Q: What does PET-MAD-S 1.6 (machine-learned potential) give for a substitutional Rb impurity at the K site in defect pyrochlore potassium niobium oxide (1 out of 8)?
A: The substitution energy is 0.13 eV.

Task: estimate the BLYP result for a neutral B interstitial in Ti6NO2 in P-31m (27-atom supercell, referenced to the pure elements) (remark: doubtful: it includes the strain energy of another functional's geometry).
Answer: E_form -0.11 eV

Q: What does r²SCAN give for a substitutional In impurity at the Sn site in PdAuSn4 intermetallic in P4/mmm (1 out of 16)?
A: The unit cell dimension a is 4.643 angstrom, the length of lattice vector c is 6.648 angstrom, the mean distance between the dopant and its 10 nearest neighbours is 3.107 angstrom and the atomic volume change ΔΩ/Ω_0 is -0.423 %.

Q: What does vdW-DF-cx give for a neutral Zn vacancy (next to 8 Pd and 4 Zn) in FePd6Zn5 intermetallic in C2/m (24-atom supercell, referenced to the pure elements) (remark: doubtful: it includes the strain energy of another functional's geometry)?
A: The E_form is 1.96 eV.